First-principles data

At the rev-vdW-DF2 level, the reaction Al(CH3)3* → Al(CH3)2* + CH3* on Al/Cu-terminated θ-CuAl2(101) (remark: this method puts whole depositions too far uphill) shows a ΔE_rxn (species adsorbed separately) of -0.31 eV.
According to RPBE//r²SCAN+rVV10, the ligand transfer F* + SiCl(CH3)3 → Cl* + SiF(CH3)3, which hands Cl to a top Ga atom (originally bonded to 5 F) on fivefold-coordinated site on GaF3(01-12) (periodic surface cell, 2.01 nm² in area) (remark: not checked against measurements; the ligand ends on another atom) has a reaction energy from the separated reactants to the separated products of -0.47 eV and a desorption energy of the product molecule of -0.44 eV.
According to RPBE//rev-vdW-DF2, the reaction HfCp2Cl2* → HfCpCl2* + (Cp)* on Hf/N-terminated HfN(100) (remark: this method puts whole depositions too far uphill) has a ΔE_rxn (species adsorbed separately) of -0.56 eV.
According to rev-vdW-DF2//r²SCAN+rVV10, the reaction I* + H* → HI(g) (recombinative desorption) at two top atoms that face each other across a trough (Ge-I and Ge-H) on otherwise H-covered Ge(110) (1.36 nm² cell) (remark: not checked against measurements) has an overall reaction energy, products separated of 2.41 eV.
According to RPBE//rev-vdW-DF2, the elementary step CHCHCCCHCHCC* + O* → CCHCCCHCHCC* + OH* on Rh(100) (remark: not checked against measurements) has a ΔE_rxn (species adsorbed separately) of -0.02 eV.
At the RPBE//rev-vdW-DF2 level, the reaction Ta(NH2)(Cp)* + H* → Ta(NH2)* + CpH* on N-terminated ε-TaN(10-11) (remark: this method puts whole depositions too far uphill) shows a ΔE_rxn (species adsorbed separately) of 1.59 eV.
According to optB88-vdW//rev-vdW-DF2, the reaction Mo(N(CH3)2)2* → Mo(N(CH3)2)* + N(CH3)2* on Si-terminated Mo5Si3(110) (remark: this method puts whole depositions too far uphill) has a ΔE_rxn (species adsorbed separately) of -0.49 eV.
At the RPBE//rev-vdW-DF2 level, the reaction PH2* → PH* + H* on Al-terminated NiAl(100) (remark: not checked against measurements) shows a ΔE_rxn (species adsorbed separately) of -0.79 eV.
According to optB88-vdW//rev-vdW-DF2, the reaction CH3OH* → CH2OH* + H* on Mo(110) precovered with 1.1 PhMe per nm² (1.75 nm² cell) (remark: not checked against measurements) has a ΔE_rxn (species adsorbed separately) of -0.28 eV.
According to RPBE//rev-vdW-DF2, the reaction Ni(acac)* → Ni* + acac* on Al-terminated Ni2Al3(10-11) (acac: acetylacetonate) (remark: this method puts whole depositions too far uphill) has a ΔE_rxn (species adsorbed separately) of 0.10 eV.
According to optB88-vdW//rev-vdW-DF2, the surface reaction CH3CH(CH3)OH_ads → CH3CH(CH3)O_ads + H_ads on single-crystal Co(0001) (remark: not checked against measurements) has a ΔE_rxn (species adsorbed separately) of -0.87 eV.
According to r²SCAN+rVV10//rev-vdW-DF2, AlH3Cl* dissociation to AlH3* + Cl* on the (110) face of Al-terminated D0₂₃ (ZrAl3-type) ZrAl3 (remark: this method puts whole depositions too far uphill) has a ΔE_rxn (species adsorbed separately) of -0.34 eV.
At the r²SCAN+rVV10 level, the reaction Si-C + CH3OH → Si-OCH3 + H-C of one molecule with one Si-C bond in hydrogenated amorphous silicon carbide (SiC:H) with 42% H (modelled as Si40C44H60) (at one 1.91 Å bond picked for a low transition state, with the attacked Si bonded to 1 H and 3 C, and the leaving C to 1 H and 3 Si at angles of 101°, 103° and 131° to the bond) (remark: this method missed its lab check on reaction energies; the glass is a bond-switching model) shows a reaction energy relative to the gas-phase molecule and the pristine glass (negative = exothermic) of -1.35 eV.
At the RPBE//r²SCAN+rVV10 level, the etch step (*C)Si(OH)3 + H2O(g) + H2O(g) → *CH + H2O(g) + Si(OH)4(g) (H2O breaking the last Si-C back bond, with a second H2O as the proton's relay; once the site has reacted with 2 H2O) on (0001) face of 4H-SiC with one hydrogen atom bonded to every surface silicon atom (simulation box with 0.98 nm² in-plane area) (remark: not checked against measurements; may include the relief of strain in an etched pit; on the hexagonally stacked one of this polytype's two terraces; other bonds change too) shows a reaction energy from separated reactants to separated products of -3.67 eV, a reaction energy from separated reactants to adsorbed products of -3.68 eV and a ΔE for desorbing both volatile reaction products of 0.01 eV.
At the RPBE//r²SCAN+rVV10 level, the reaction O-GaEt2* + O3 → O-GaEt(OOOEt)* (oxidant's insertion; following O-H* + GaEt3 → O-GaEt2* + C2H6; the grafted Ga is bonded to one O and one OH of the surface) on α-cristobalite SiO2(101) with single silanols (one OH per surface Si) at 4.9 per nm² (slab model with a 1.63 nm² lateral cell) (remark: not checked against measurements) shows an energy of reaction, from isolated reactants to product of -2.60 eV and an E(product, best site found) − E(separated reactants) of -2.47 eV.
At the r²SCAN+rVV10//rev-vdW-DF2 level, SiH2Cl2* → SiH2Cl* + Cl* on W-precovered, Si-terminated tetragonal WSi2(112) (18.5 W/nm²) (slab area 1.24 × 10⁻¹⁴ cm² per cell) (remark: not checked against measurements; the surface itself rearranges; an adsorbed state may be short-lived; it may split as it lands; the layer is metastable) shows a ΔE_rxn (species adsorbed separately) of -1.26 eV.